CaCl2-type Br2Ca (Pnnm)
functional: r2SCAN
ΔEf: -2.31 eV per atom
experiment: formation enthalpy = -677 kJ/mol, or -2.34 eV/atom

KLiSiF6 (F-43m)
functional: r2SCAN+rVV10
ΔEf: -3.40 eV per atom

LaO6Ra2Ta (C2/m)
functional: r2SCAN
ΔEf: -3.32 eV per atom

PbMgSe2 (R-3m)
functional: rev-vdW-DF2
ΔEf: -0.89 eV per atom

HfN2Zn (P3m1)
functional: r2SCAN+rVV10
ΔEf: -1.23 eV per atom

NbNi6Zr (P-6m2)
functional: r2SCAN
ΔEf: -0.35 eV per atom

ClHNa6Se2 (Fm-3m)
functional: r2SCAN+rVV10
ΔEf: -1.10 eV per atom

Dy2Ni2Sn (Immm)
functional: r2SCAN
ΔEf: -0.61 eV per atom

B4Hf3Hg (P-6m2)
functional: r2SCAN
ΔEf: -0.84 eV per atom

CsBr3Cl2 (P63/mmc)
functional: r2SCAN+rVV10
ΔEf: -0.83 eV per atom

InO8SbSn2 (C2/m)
functional: r2SCAN
ΔEf: -1.79 eV per atom

AuCl4I (C2/m)
functional: rev-vdW-DF2
ΔEf: -0.30 eV per atom